Computed values

formula, space group, method, remark, formation energy referenced to the P63/mmc phases of SiO₂ and GeO₂ [meV atom⁻¹]
SiGe3O8, P3m1, SCAN, doubtful: it includes the strain energy of another functional's geometry, 13.56
hexagonal GeO₄Si, No. 186, GGA-PBE, doubtful: the cell and its end members may not have kept one structure, 5.218
Si3GeO8, P3m1, GGA-PBEsol, doubtful: the cell and its end members may not have kept one structure, 9.632